First-principles data

substitutional C on an O site with added H near the amorphous SiO₂/amorphous InGaZnO₄ interface, 4.0 Å into the a-InGaZnO₄ from interface 1
functional: HISS
remark: one site in one model; shallow levels aren't counted; the passivant doesn't stay bonded at the defect; includes a wider rearrangement of the stack; its depth differs with its charge
stable charge with the Fermi level at the VBM of amorphous InGaZnO4: 7 e
stable charge with the Fermi level at the CBM of amorphous InGaZnO4: 5 e